Computed values

Task: estimate the BLYP result for spinel ZnCo₂O₄ (remark: the highest polar mode's).
Answer: TO phonon frequency at Γ 594 1/cm

Task: estimate the HSE result for chalcopyrite ZnSnP₂ (remark: the highest polar mode's).
Answer: TO phonon frequency at Γ 361 1/cm

Q: What does PBE0 give for CuCrO₂ (R3̄m, rhombohedral) (remark: the highest polar mode's)?
A: The TO phonon frequency at Γ is 694 1/cm.

In experiments on AlN (P63mc), the zone-centre TO phonon is 672 cm⁻¹ (wurtzite, single crystal, E1).
Q: What does revPBE give for AlN (remark: the highest polar mode's)?
A: The TO phonon frequency at Γ is 639 1/cm.

When BaSe (Fm-3m) is measured, the zone-centre TO phonon is 100 cm⁻¹.
Task: estimate the r²SCAN+D4 result for rock-salt BaSe.
Answer: TO phonon frequency at Γ 109 1/cm

As measured, TlI (Pm-3m) has a zone-centre TO phonon of 52 cm⁻¹ (CsCl type).
Task: estimate the RPBE result for cubic TlI (remark: negative for an imaginary frequency, so the structure is unstable in this method).
Answer: TO phonon frequency at Γ -25.4 1/cm

When CdF2 (Fm-3m) is measured, the zone-centre TO phonon is 204 cm⁻¹ (fluorite, F1u mode, infrared).
Q: What does PBE+D3 give for cubic CdF₂?
A: The TO phonon frequency at Γ is 206 1/cm.

Q: What does PBE+U give for KLuW₂O₈ (C2/c, monoclinic) (remark: the highest polar mode's)?
A: The TO phonon frequency at Γ is 887 1/cm.

Q: What does HSE06+D3 give for spinel Ag₂MoO₄ (remark: D3 may have made this false; the highest polar mode's)?
A: The TO phonon frequency at Γ is 815 1/cm.

Task: estimate the revPBE+D3 result for delafossite CuGaO2 (R-3m) (remark: the highest polar mode's).
Answer: TO phonon frequency at Γ 609 1/cm

Measurements on PbF2 (Fm-3m) find a zone-centre TO phonon of 102 cm⁻¹ (fluorite, 298 K).
Q: What does rVV10 give for fluorite-type PbF₂?
A: The TO phonon frequency at Γ is 121 1/cm.

Q: What does B3LYP give for NdVO4 (I41/amd) (remark: the highest polar mode's)?
A: The TO phonon frequency at Γ is 798 1/cm.